* ordered Zr0.5Ti0.5N (No. 156): rSCAN density of states within about 0.4 eV of the Fermi energy 0.357 states/eV per atom
* Cs2MoBr6 (No. 225), neutral He at an interstitial site, cell size N_atoms = 36: DFT-r2SCAN density of states within about 0.4 eV of the Fermi energy 0.417 states/eV per atom, spin polarization near the Fermi level 99.88 %, net spin magnetic moment per cell 8 Bohr magnetons, maximum spin magnetic moment on a single atom 1.707 Bohr magnetons
* Cu2Sb-type manganese aluminum germanide (No. 129), In-for-Ge substitution, 1 out of 8: DFT-r2SCAN density of states within about 0.4 eV of the Fermi energy 0.369 states/eV per atom, spin polarization near the Fermi level 17.62 %, net spin magnetic moment per cell 18.31 Bohr magnetons, maximum spin magnetic moment on a single atom 2.614 Bohr magnetons
* Y2CrMoCSi2 (No. 8), W-for-Cr substitution, 1 out of 4: r2SCAN+rVV10 density of states within about 0.4 eV of the Fermi energy 0.353 states/eV per atom
* Ta2W5 (R-3m): DFT-r2SCAN density of states within about 0.4 eV of the Fermi energy 0.395 states/eV per atom
* ZrSnS2Te2 (No. 12): rev-vdW-DF2 density of states within about 0.4 eV of the Fermi energy 0.271 states/eV per atom
* ScPt5Si (No. 123), neutral interstitial Pt, cell size N_atoms = 28: optB86b-vdW density of states within about 0.4 eV of the Fermi energy 0.424 states/eV per atom
* Ca6NiAs2 (No. 189), neutral As vacancy defect, cell size N_atoms = 27: DFT-PBEsol density of states within about 0.4 eV of the Fermi energy 0.541 states/eV per atom
* CuGaSn2O6 (No. 146), neutral Cu-on-Ga antisite, cell size N_atoms = 40: DFT-r2SCAN (remark: doubtful: a missing or small moment may come from starting with too little spin, or none) density of states within about 0.4 eV of the Fermi energy 0.678 states/eV per atom
* 1T-platinum diselenide (No. 164), Sb-for-Pt substitution, 1 out of 9: r2SCAN+D3(BJ) density of states within about 0.4 eV of the Fermi energy 0.253 states/eV per atom
* CoPdP (P4/nmm): DFT-PBEsol density of states within about 0.4 eV of the Fermi energy 0.289 states/eV per atom
* TaNbInC (No. 187), W-for-Ta substitution, 1 out of 8: DFT-r2SCAN density of states within about 0.4 eV of the Fermi energy 0.406 states/eV per atom
* Ba2SrPd9 (No. 12): HISS (remark: doubtful: the average over energy may be far from the value at the Fermi level itself, and can even change the other way) density of states within about 0.4 eV of the Fermi energy 0.518 states/eV per atom
* BaNi2Al9 (No. 191): rev-vdW-DF2 density of states within about 0.4 eV of the Fermi energy 0.347 states/eV per atom
* Mg5In6Ga (No. 71): vdW-DF-cx density of states within about 0.4 eV of the Fermi energy 0.389 states/eV per atom
* YZr2Cu9 (No. 166), neutral Cu vacancy defect (site 3 of 3), cell size N_atoms = 36: HSE03 (remark: doubtful: the average over energy may be far from the value at the Fermi level itself, and can even change the other way) density of states within about 0.4 eV of the Fermi energy 0.564 states/eV per atom
* Sr3Nb4O12 (No. 204), neutral Sr vacancy defect, cell size N_atoms = 38: DFT-HSE06 density of states within about 0.4 eV of the Fermi energy 0.138 states/eV per atom
* LaIrRhSnP (No. 129), neutral Sn-on-Rh antisite, cell size N_atoms = 30: DFT-PBEsol density of states within about 0.4 eV of the Fermi energy 0.469 states/eV per atom
* hexagonal Mn3Ge (No. 194), Sc-for-Mn substitution, 1 out of 18: DFT-PBEsol density of states within about 0.4 eV of the Fermi energy 1.107 states/eV per atom, spin polarization near the Fermi level 20.19 %, net spin magnetic moment per cell 25.94 Bohr magnetons, maximum spin magnetic moment on a single atom 1.785 Bohr magnetons
* Ti8Ta2Rh (No. 2), Mn-for-Ti substitution (next to 1 Rh, 1 Ta and 9 Ti), 1 out of 24: r2SCAN+rVV10 density of states within about 0.4 eV of the Fermi energy 1.172 states/eV per atom
* V6MoAl (No. 200), Sn-for-Al substitution, 1 out of 4: DFT-r2SCAN density of states within about 0.4 eV of the Fermi energy 0.982 states/eV per atom
* Pd2Ni (C2/m), Ag substituting for Pd (12-fold site), 1 in 24: DFT-r2SCAN density of states within about 0.4 eV of the Fermi energy 0.823 states/eV per atom, spin polarization near the Fermi level -57.01 %, net spin magnetic moment per cell 18.71 Bohr magnetons, maximum spin magnetic moment on a single atom 1.153 Bohr magnetons
* Sc6InGa (P4/mmm), Ta substituting for Sc (next to 4 In and 8 Sc), 1 in 24: r2SCAN+SOC density of states within about 0.4 eV of the Fermi energy 1.288 states/eV per atom
* Hf2Ta2SSe7 (P3m1), Nb substituting for Ta (next to 3 S and 3 Se), 1 in 6: DFT (LDA) density of states within about 0.4 eV of the Fermi energy 0.386 states/eV per atom
* Ru5Rh4Pt (No. 6), neutral O at an interstitial site, cell size N_atoms = 40: v2-sregTM density of states within about 0.4 eV of the Fermi energy 1.183 states/eV per atom
* Ta2WCo9 (No. 164): DFT-HSE06 density of states within about 0.4 eV of the Fermi energy 0.478 states/eV per atom
* CaLaCo4 (No. 216), neutral Co-on-Ca antisite, cell size N_atoms = 24: r2SCAN+rVV10 density of states within about 0.4 eV of the Fermi energy 0.828 states/eV per atom, spin polarization near the Fermi level -61.98 %, net spin magnetic moment per cell 22.19 Bohr magnetons, maximum spin magnetic moment on a single atom 1.764 Bohr magnetons
* MoRuRhCo (No. 6), neutral Ru vacancy defect (next to 2 Co, 4 Mo, 4 Rh and 2 Ru), cell size N_atoms = 32: vdW-DF2 density of states within about 0.4 eV of the Fermi energy 0.893 states/eV per atom
* Nb6C3N (No. 146): vdW-DF-cx density of states within about 0.4 eV of the Fermi energy 0.448 states/eV per atom
* ordered Hf2.5Zr0.5Co (No. 8): OFR2 density of states within about 0.4 eV of the Fermi energy 1.183 states/eV per atom
* MgScPtAu (No. 216), Cd-for-Au substitution, 1 out of 16: DFT-r2SCAN density of states within about 0.4 eV of the Fermi energy 0.469 states/eV per atom
* Ta2VMoC2 (P3m1), neutral Mo interstitial, 24-atom cell: DFT-r2SCAN density of states within about 0.4 eV of the Fermi energy 0.440 states/eV per atom